Computed values

GGA-PBEsol run on AlTi in P-6m2, +2% equibiaxial strain in (0001) finished: DOS within ~0.2 eV of E_F = 1.339 states/eV per atom, ⟨v_F⟩ = 2.880 10⁵ m/s, mean biaxial stress (tension positive) = 3.641 GPa
CHGNet 0.3.0+D3(BJ) (machine-learned potential) run on ordered ZnS0.5Se0.5 in P3m1 finished: lowest zone-centre optic mode frequency (negative when imaginary) = 20.05 cm-1
GGA-PBE run on Au3MnB2C2 in P-6m2 (remark: doubtful: it includes the strain energy of another functional's geometry) finished: E_f = 1.05 eV/atom
GGA-PBEsol run on AlNb in P-6m2 finished: DOS within ~0.2 eV of E_F = 0.693 states/eV per atom, ⟨v_F⟩ = 4.768 10⁵ m/s
PET-OMat-S (machine-learned potential) run on ordered Hf0.5Zr0.25Ti0.25N in P2/m, +1% equibiaxial strain in (001) finished: strain-induced change in total energy = 2.829 meV/atom, mean biaxial stress (tension positive) = 3.972 GPa
GGA-PBE run on Sc3MnGe3 in Pnma finished: cell volume per atom = 18.3 Å³/atom
PET-OMAD-S (machine-learned potential) run on RbN2 in I4/mmm finished: E_f = -0.20 eV/atom
GGA-PBEsol run on Sn8AuPd in C222, +0.8% equibiaxial strain in (010) finished: DOS within ~0.2 eV of E_F = 0.379 states/eV per atom, mean biaxial stress (tension positive) = 0.815 GPa
r²SCAN run on Zr2TiPdSi4 in Pm, +4.5% uniaxial strain along [001] finished: unit-cell parameter a = 5.254 Å, lattice parameter b = 3.668 Å, c-axis lattice parameter = 6.894 Å, calculated density = 5.642 g/cc, average nearest-neighbor distance = 2.559 Å, distance from silicon to the closest atom in its first coordination shell = 2.479 Å
PBE+U run on Mo2GdRbO8 in C2/c finished: cell volume per atom = 14.2 Å³/atom
PET-OMat-S (machine-learned potential) run on ordered In0.25Ga0.25Al0.5P in P3m1, +3% equibiaxial strain in (0001) finished: cell volume per atom = 23.2 Å³/atom
GGA-PBEsol run on AlGa2As3 in P3m1, +1.6% equibiaxial strain in (0001) finished: cell volume per atom = 23.6 Å³/atom
HSE run on Al2MgH8, 2D sheet finished: ionization potential (IP) = 8.70 eV
PW91 run on ordered Cd0.4Zn0.6S0.8Te0.2 in R3m finished: E_f = -0.63 eV/atom
GFN1-xTB (tight binding) run on ordered Sn0.125Si0.875 in R3, external pressure of 6 GPa finished: cell volume per atom = 19.3 Å³/atom
rev-vdW-DF2 run on WNbCN in Pmm2 finished: cell volume per atom = 10.8 Å³/atom